First-principles data

When Ag₄GeP₁₀ (R3m) is calculated with r2SCAN, the F_vib(50 K) is 44 meV atom⁻¹, the F_vib(100 K) is 41 meV atom⁻¹, the F_vib(200 K) is 25 meV atom⁻¹, the F_vib(298 K) is -1 meV atom⁻¹, the F_vib(600 K) is -118 meV atom⁻¹ and the F_vib(1000 K) is -333 meV atom⁻¹.